DFT results

Within GGA-PBEsol, bcc tungsten(111) (22.8 Å slab) is found to have a nearest-neighbor distance averaged over all atoms of 2.664 Å, a geometric slab thickness excluding atomic radii of 21.30 Å and a minimum nearest-neighbour distance of 2.481 Å.
Within GGA-PBEsol, Si4C3Ge(010) [Cm] (8.0 Å slab) is found to have a nearest-neighbor distance averaged over all atoms of 1.917 Å, a geometric slab thickness excluding atomic radii of 8.226 Å and a minimum nearest-neighbour distance of 1.781 Å.
Within GGA-PBEsol, WC-type vanadium mononitride(11-20) (4.1 Å slab) is found to have a nearest-neighbor distance averaged over all atoms of 1.935 Å, a geometric slab thickness excluding atomic radii of 2.550 Å and a minimum nearest-neighbour distance of 1.891 Å.
Within r²SCAN, YSc4N5(001) [I4/m] (6.8 Å slab) is found to have a nearest-neighbor distance averaged over all atoms of 2.221 Å, a geometric slab thickness excluding atomic radii of 4.769 Å and a minimum nearest-neighbour distance of 2.192 Å.